First-principles data

1. Zn₃PtCa₂Ge₄ [P-4m2]: r2SCAN λ at the reflectance dip 490 nm, reflectance at the local minimum of the reflection spectrum 48 %
2. VMo14Cr [P4/mmm]: r2SCAN unscreened Drude plasma frequency ħω_p 6.87 eV, ħω of the lowest plasmon 11.17 eV, opaque-surface solar absorptance α_sol 34 %, luminous transmittance T_lum for a 10 nm thin film 13 %, width of the energy range where the principal components of Re ε differ in sign 0.00 eV, interband ε2 averaged over 800–2500 nm 27
3. NiLiCs₂I₆ [P-3m1]: r2SCAN+U+rVV10 EFG Vzz (Cs) 3.68 ×10²¹ V/m², electric field gradient asymmetry η at the cesium nucleus 0.00, absolute value of the nuclear quadrupole coupling constant of cesium 0.305 MHz, highest-frequency Cs NQR line 0.065 MHz, EFG Vzz (Li) 0.01 ×10²¹ V/m², EFG Vzz (Ni) 0.07 ×10²¹ V/m²
4. Ca3Rh2Pd2As4 [P-3m1]: r2SCAN plasma energy ħω_p 4.63 eV, Fermi velocity vF (rms) 5.79 ×10⁵ m/s, ρ0 × λ 15.7 ×10⁻¹⁶ Ω m², lowest plasma frequency ωp 0.63 eV, ħω_p (max) 5.66 eV, resistivity × MFP along the best axis 10.7 ×10⁻¹⁶ Ω m²